Calculated properties

formula & symmetry & case & theory & remark & result \\
\hline
GaInO₄Zn & R3m, #160 & point defect K_In, ordered structure, charge state -2, phonon-carrier scattering neglected, defect concentration 1×10²⁰ cm⁻³, directionally averaged & r2SCAN + T-matrix and Boltzmann transport & this method missed its lab check on dopants that give free carriers; the defect's scattering is probably a little low; the real, disordered material conducts heat much less well & lattice thermal conductivity κL at room temperature including only the force-constant perturbation of the defect 19.6 W/(m·K) \\
cubic diamond (C) & - & point defect Re_C, defect conc. 1E20/cm3, q = +1, 2 unpaired e⁻, excl. free-carrier scattering & PBEsol (partly with r2SCAN force constants) + T-matrix and Boltzmann transport & the same calculation in r2SCAN missed its lab check on dopants that give free carriers; leaves out scattering by the defect's spin or reorientation; from a small supercell, whose images affect the defect strongly & 300 K lattice thermal conductivity with phonon MFPs boundary-limited to 20 nm 62.1 W/(m·K); 300 K lattice thermal conductivity with phonon MFPs boundary-limited to 100 nm 160 W/(m·K); 300 K lattice thermal conductivity with phonon MFPs boundary-limited to 1000 nm 285 W/(m·K) \\
wurtzite GaN & P6₃mc, #186 & point defect Li_Ga, charge state 0, 2 unpaired spins, isotropic average & HSE06 (partly with r2SCAN force constants) + T-matrix and Boltzmann transport & the same calculation in r2SCAN missed its lab check; leaves out scattering by the defect's spin or reorientation; the change in the bonds probably reaches beyond the atoms calculated; rough, as it's largely extrapolated to long waves; from a small supercell, whose images affect the defect strongly; rough, as its distortion may be an artifact of one k-point & kL (300 K, defect conc. 1e21 cm⁻³) 27.6 W/(m·K) \\
wurtzite ZnO & P63mc & C on O's site, charge +4, C relaxed off the site, like an interstitial beside a vacancy, no free-carrier scattering, averaged over directions & HSE06 (partly with r2SCAN force constants) + T-matrix and Boltzmann transport & the same calculation in r2SCAN missed its lab check on dopants that give free carriers; the defect's scattering is probably a little low; from a small supercell, whose images affect the defect strongly; rough, as an atom is too loosely held to be harmonic; the force constants are rough & lattice heat conductivity for 1 × 10¹⁷ defects per cubic centimetre at room temperature 53.7 W/(m·K); κph (T = 300 K, n_def = 1 × 10¹⁸ cm⁻³) 50.8 W/(m·K); phonon contribution to the thermal conductivity at room temperature with 1 × 10¹⁹ defects per cm³ 37.5 W/(m·K); lattice thermal conductivity κL (300 K, 1e20 defects/cm³) 16.6 W/(m·K) \\
ZB InP & - & point defect Nᵢ, neutral charge state, 1 unpaired electron, defect concentration 1 × 10²⁰ cm⁻³ & r2SCAN + T-matrix and Boltzmann transport & this method missed its lab check; leaves out scattering by the defect's spin or reorientation; rough, as an atom is too loosely held to be harmonic & 300 K lattice thermal conductivity with phonon MFPs boundary-limited to 20 nm 3.74 W/(m·K); 300 K lattice thermal conductivity with phonon MFPs boundary-limited to 100 nm 7.98 W/(m·K); 300 K lattice thermal conductivity with phonon MFPs boundary-limited to 1000 nm 14.8 W/(m·K) \\
beta-N₄Si₃ & - & point defect Hf_Si, defect charge -2, conc. 1E20 cm-3, w/o free-carrier scattering, directional avg. & r2SCAN + T-matrix and Boltzmann transport & this method missed its lab check on dopants that give free carriers; the defect's scattering is probably a little low; this method makes the pure crystal's conductivity far too high & 300 K lattice thermal conductivity with phonon MFPs boundary-limited to 20 nm 14.2 W/(m·K); 300 K lattice thermal conductivity with phonon MFPs boundary-limited to 100 nm 21.9 W/(m·K); 300 K lattice thermal conductivity with phonon MFPs boundary-limited to 1000 nm 30.1 W/(m·K) \\
Si-I & - & point defect Mn_Si, defect conc. 1E20/cm3, q = +1, 2 unpaired e⁻, excl. free-carrier scattering & PBEsol (partly with r2SCAN force constants) + T-matrix and Boltzmann transport & the same calculation in r2SCAN missed its lab check on dopants that give free carriers; leaves out scattering by the defect's spin or reorientation; from a small supercell, whose images affect the defect strongly; sensitive to a small gap between the defect's levels & 300 K lattice thermal conductivity with phonon MFPs boundary-limited to 20 nm 11.0 W/(m·K); 300 K lattice thermal conductivity with phonon MFPs boundary-limited to 100 nm 19.9 W/(m·K); 300 K lattice thermal conductivity with phonon MFPs boundary-limited to 1000 nm 31.9 W/(m·K) \\
beta-Ga₂O₃ & C2/m, #12 & point defect Nb_Ga, on the octahedral Ga site, q = +1, 1 unpaired e⁻, free-carrier scattering neglected, Nd = 1×10²⁰ cm⁻³, averaged over directions & r2SCAN + T-matrix and Boltzmann transport & this method missed its lab check on dopants that give free carriers; the defect's scattering is probably a little low; leaves out scattering by the defect's spin or reorientation & 300 K lattice thermal conductivity with phonon MFPs boundary-limited to 20 nm 5.73 W/(m·K); 300 K lattice thermal conductivity with phonon MFPs boundary-limited to 100 nm 9.22 W/(m·K); 300 K lattice thermal conductivity with phonon MFPs boundary-limited to 1000 nm 14.0 W/(m·K) \\
zinc-blende SeZn & - & point defect P_Se, defects of charge -1, ignoring scattering from mobile carriers & PBEsol (partly with r2SCAN force constants) + T-matrix and Boltzmann transport & the same calculation in r2SCAN missed its lab check on dopants that give free carriers; the defect's scattering is probably a little low & lattice heat conductivity for 1 × 10¹⁷ defects per cubic centimetre at room temperature 18.2 W/(m·K); κph (T = 300 K, n_def = 1 × 10¹⁸ cm⁻³) 18.1 W/(m·K); phonon contribution to the thermal conductivity at room temperature with 1 × 10¹⁹ defects per cm³ 17.9 W/(m·K); lattice thermal conductivity κL (300 K, 1e20 defects/cm³) 16.4 W/(m·K); kL (300 K, defect conc. 1e21 cm⁻³) 11.2 W/(m·K) \\
zinc-blende InAs & F-43m & interstitial Zn, charge +2, no free-carrier scattering & PBEsol (partly with r2SCAN force constants) + T-matrix and Boltzmann transport & the same calculation in r2SCAN missed its lab check on dopants that give free carriers; the defect's scattering is probably a little low; the host's gap nearly or wholly closes in this functional & lattice heat conductivity for 1 × 10¹⁷ defects per cubic centimetre at room temperature 20.8 W/(m·K); κph (T = 300 K, n_def = 1 × 10¹⁸ cm⁻³) 20.6 W/(m·K); phonon contribution to the thermal conductivity at room temperature with 1 × 10¹⁹ defects per cm³ 18.7 W/(m·K); lattice thermal conductivity κL (300 K, 1e20 defects/cm³) 12.6 W/(m·K); kL (300 K, defect conc. 1e21 cm⁻³) 6.24 W/(m·K) \\
4H-SiC & P63mc & Er on Si's site, 4H polytype, quasi-cubic (k) Si site, charge +1, 2 unpaired electrons, no free-carrier scattering, 1e20 defects/cm³, averaged over directions & r2SCAN + T-matrix and Boltzmann transport & this method missed its lab check on dopants that give free carriers; the defect's scattering is probably a little low; leaves out scattering by the defect's spin or reorientation; rough, as its electronic state depends on the k-points; sensitive to a small gap between the defect's levels & 300 K lattice thermal conductivity with phonon MFPs boundary-limited to 20 nm 24.0 W/(m·K); 300 K lattice thermal conductivity with phonon MFPs boundary-limited to 100 nm 49.4 W/(m·K); 300 K lattice thermal conductivity with phonon MFPs boundary-limited to 1000 nm 75.9 W/(m·K) \\
c-In₂O₃ & - & point defect Naᵢ, q = +1, n_def = 1 × 10²⁰ cm⁻³, no scattering by free carriers & PBEsol (partly with r2SCAN force constants) + T-matrix and Boltzmann transport & the same calculation in r2SCAN missed its lab check on dopants that give free carriers; the defect's scattering is probably a little low & 300 K lattice thermal conductivity with phonon MFPs boundary-limited to 20 nm 3.32 W/(m·K); 300 K lattice thermal conductivity with phonon MFPs boundary-limited to 100 nm 5.49 W/(m·K); 300 K lattice thermal conductivity with phonon MFPs boundary-limited to 1000 nm 9.26 W/(m·K) \\
wurtzite AlN & - & point defect Ru_Al, 1 × 10^20 defects per cm^3, each with charge -2 and 3 unpaired electrons, no scattering by free carriers, mean over crystal directions & HSE06 (partly with r2SCAN force constants) + T-matrix and Boltzmann transport & the same calculation in r2SCAN missed its lab check on dopants that give free carriers; the defect's scattering is probably a little low; leaves out scattering by the defect's spin or reorientation & lattice thermal conductivity κL at room temperature including only the force-constant perturbation of the defect 150 W/(m·K) \\
alpha-Al2O3 & R-3c & Se on O's site, charge +4, Se relaxed off the site, like an interstitial beside a vacancy, no free-carrier scattering, 1e20 defects/cm³, averaged over directions & HSE06 (partly with r2SCAN force constants) + T-matrix and Boltzmann transport & the same calculation in r2SCAN missed its lab check on dopants that give free carriers & lattice thermal conductivity κL at room temperature in the mass-only approximation for defect scattering 31.0 W/(m·K) \\
cubic AsB & - & point defect Clᵢ, q = +1, n_def = 1 × 10²⁰ cm⁻³, no scattering by free carriers & PBEsol (partly with r2SCAN force constants) + T-matrix and Boltzmann transport & the same calculation in r2SCAN missed its lab check on dopants that give free carriers; from a small supercell, whose images affect the defect strongly; rough, as an atom is too loosely held to be harmonic & lattice thermal conductivity at room temperature with defect scattering from force-constant changes only (defect mass neglected) 139 W/(m·K) \\
rutile GeO₂ & P4₂/mnm, #136 & point defect Hᵢ, defect charge +1, conc. 1E20 cm-3, w/o free-carrier scattering, directional avg. & HSE06 (partly with r2SCAN force constants) + T-matrix and Boltzmann transport & the same calculation in r2SCAN missed its lab check on dopants that give free carriers; the defect's scattering is probably a little low & lattice thermal conductivity at room temperature with defect scattering from force-constant changes only (defect mass neglected) 48.5 W/(m·K) \\
diamond-cubic Ge & Fd-3m & Nb on Ge's site, charge +1, Nb relaxed off the site, like an interstitial beside a vacancy, no free-carrier scattering, 1e20 defects/cm³ & r2SCAN + T-matrix and Boltzmann transport & this method missed its lab check on dopants that give free carriers; rough, as its electronic state depends on the k-points & lattice thermal conductivity κL at room temperature in the mass-only approximation for defect scattering 58.6 W/(m·K); lattice thermal conductivity κL at room temperature including only the force-constant perturbation of the defect 29.4 W/(m·K) \\
wurtzite InN & P6₃mc, #186 & vanadium atom occupying an In lattice site, defects of charge +2, no scattering by free electrons or holes, mean over crystal directions & PBEsol (partly with r2SCAN force constants) + T-matrix and Boltzmann transport & the same calculation in r2SCAN missed its lab check on dopants that give free carriers; the defect's scattering is probably a little low; the change in the bonds probably reaches beyond the atoms calculated; from a small supercell, whose images affect the defect strongly; the host's gap nearly or wholly closes in this functional & lattice heat conductivity for 1 × 10¹⁷ defects per cubic centimetre at room temperature 112 W/(m·K); κph (T = 300 K, n_def = 1 × 10¹⁸ cm⁻³) 109 W/(m·K); phonon contribution to the thermal conductivity at room temperature with 1 × 10¹⁹ defects per cm³ 93.7 W/(m·K); lattice thermal conductivity κL (300 K, 1e20 defects/cm³) 55.7 W/(m·K); kL (300 K, defect conc. 1e21 cm⁻³) 22.2 W/(m·K) \\
monoclinic ZrO2 & P21/c & In on Zr's site, charge -1, no free-carrier scattering, 1e20 defects/cm³, axes a < b < c & HSE06 (partly with r2SCAN force constants) + T-matrix and Boltzmann transport & the same calculation in r2SCAN missed its lab check on dopants that give free carriers; the defect's scattering is probably a little low; the host's anharmonic force constants fit less well than usual & lattice thermal conductivity along the b axis at room temperature 10.9 W/(m·K) \\
zinc-blende AlSb & - & point defect O_Sb, q = +1, O relaxed off-site, no electron–phonon scattering, defect density 1e20 cm⁻³ & r2SCAN + T-matrix and Boltzmann transport & this method missed its lab check on dopants that give free carriers; the defect's scattering is probably a little low & lattice thermal conductivity κL at room temperature including only the force-constant perturbation of the defect 13.5 W/(m·K) \\
zinc-blende GeSi & F-43m & interstitial Au, ordered model, charge +1, no free-carrier scattering, 1e20 defects/cm³ & HSE06 (partly with r2SCAN force constants) + T-matrix and Boltzmann transport & the same calculation in r2SCAN missed its lab check on dopants that give free carriers; may not be converged in the phonon mesh; the real, disordered material conducts heat much less well; rough, as an atom is too loosely held to be harmonic & lattice thermal conductivity at room temperature with defect scattering from force-constant changes only (defect mass neglected) 57.2 W/(m·K) \\
B3 AlP & - & point defect Fᵢ, defects of charge -1, ignoring scattering from mobile carriers & r2SCAN + T-matrix and Boltzmann transport & this method missed its lab check on dopants that give free carriers; the defect's scattering is probably a little low; rough, as an atom is too loosely held to be harmonic & lattice heat conductivity for 1 × 10¹⁷ defects per cubic centimetre at room temperature 105 W/(m·K); κph (T = 300 K, n_def = 1 × 10¹⁸ cm⁻³) 103 W/(m·K); phonon contribution to the thermal conductivity at room temperature with 1 × 10¹⁹ defects per cm³ 88.1 W/(m·K); lattice thermal conductivity κL (300 K, 1e20 defects/cm³) 45.9 W/(m·K); kL (300 K, defect conc. 1e21 cm⁻³) 16.2 W/(m·K) \\
wurtzite BeO & P6₃mc, #186 & point defect C_Be, q = -2, C relaxed into a vacancy–C_i-like complex, phonon–electron scattering omitted, n_def = 1 × 10^20 cm^-3, directional avg. & PBEsol (partly with r2SCAN force constants) + T-matrix and Boltzmann transport & the same calculation in r2SCAN missed its lab check on dopants that give free carriers & lattice thermal conductivity κL at room temperature in the mass-only approximation for defect scattering 362 W/(m·K) \\
cassiterite (O₂Sn) & - & point defect Be_Sn, q = -2, Be relaxed off-site, no electron–phonon scattering, defect density 1e20 cm⁻³ & HSE06 (partly with r2SCAN force constants) + T-matrix and Boltzmann transport & the same calculation in r2SCAN missed its lab check on dopants that give free carriers; the defect's scattering is probably a little low & κ_lat perpendicular to c at room temperature 24.8 W/(m·K); lattice thermal conductivity along the c axis at room temperature 35.8 W/(m·K) \\